As at a Σ = 11 (332)[1-10] symmetric tilt GB in body-centred cubic Mo, substituting for Mo 2.5 Å from the boundary plane, one solute atom per 0.93 nm² by DFT (r2SCAN) (remark: this method missed its lab check) => solute segregation energy, referenced to a substitutional site in bulk Mo (negative values favour segregation) -0.41 eV
Re at the coincidence interface of Mo(110) with Ti(0001), substituting on the most compressed Mo site, one solute atom per 1.05 nm², matched at 15:14 surface cells, rotated by 0.4°, Ti strained by 1.4% and -0.6% by DFT (r2SCAN) (remark: not checked against measurements; an idealized interface, with no sites tried inside the Ti; the partner has distorted; a lower, rearranged form isn't counted; may depend strongly on the coverage) => solute segregation energy, referenced to a substitutional site in bulk Mo (negative values favour segregation) -0.09 eV
F at the coincidence interface between Mo(110) and bilayer graphene, one solute atom per 1.12 nm², matched at 16:22 surface cells, rotated by 6.2°, graphene strained by -0.1% and -2.6% by rev-vdW-DF2 (remark: not checked against measurements; an idealized interface, with no sites tried inside the graphene) => E_seg,min (from a bulk Mo substitutional site, negative if bound) -3.62 eV
Ge at the coincidence interface of Mo(110) with β-Si3N4(0001), one solute atom per 1.05 nm², matched at 15:2 surface cells, rotated by 19.5°, Si3N4 strained by 3.6% and 1.5% by DFT (r2SCAN) (remark: not checked against measurements; an idealized interface, with no sites tried inside the Si3N4) => E_seg,min (from a bulk Mo substitutional site, negative if bound) -0.98 eV
Pd at the Mo(110)/bcc Ta(110) coincidence interface, one solute atom per 0.63 nm², matched at 9:8 surface cells, rotated by 19.5°, Ta strained by 1.1% and 1.1% by DFT (PBEsol) (remark: not checked against measurements; an idealized interface, with no sites tried inside the Ta; an atom of the conductor has entered the other material) => E_seg,min (from a bulk Mo substitutional site, negative if bound) -1.06 eV
Bi solute at the CSL-matched Mo(110)‖Ru(0001) interface, substituting on the most compressed Mo site, one solute atom per 1.05 nm², matched at 15:16 surface cells, rotated by 24.7°, Ru strained by 3% and 0.9% by DFT (r2SCAN) (remark: not checked against measurements; an idealized interface, with no sites tried inside the Ru) => solute segregation energy, referenced to a substitutional site in bulk Mo (negative values favour segregation) -0.54 eV
Mg at the Mo(110)/TiN(001) coincidence interface, one solute atom per 0.84 nm², matched at 12:10 surface cells, rotated by 26.2°, TiN strained by -1.9% and -4.1% by DFT (PBEsol) (remark: not checked against measurements; an idealized interface, with no sites tried inside the TiN) => E_seg,min (from a bulk Mo substitutional site, negative if bound) -0.71 eV
Bi at the Mo(110)/α-Al2O3(0001) coincidence interface with Al-terminated α-Al2O3, substituting for Mo 1.5 Å from the interface plane, one solute atom per 0.77 nm², matched at 11:4 surface cells, rotated by 7.1°, Al2O3 strained by 2.4% and -3.9% by DFT (r2SCAN) (remark: not checked against measurements; an idealized interface, with no sites tried inside the Al2O3; the cell's two interfaces act on each other across the thin layer) => solute segregation energy, referenced to a substitutional site in bulk Mo (negative values favour segregation) -1.61 eV
Ru at the coincidence interface of Mo(110) with Ta-terminated WC-type TaN(0001), substituting on the most open Mo site, one solute atom per 1.05 nm², matched at 15:14 surface cells, rotated by 0.4°, TaN strained by 1.4% and -0.7% by DFT (r2SCAN) (remark: not checked against measurements; an idealized interface, with no sites tried inside the TaN) => solute segregation energy, referenced to a substitutional site in bulk Mo (negative values favour segregation) -0.48 eV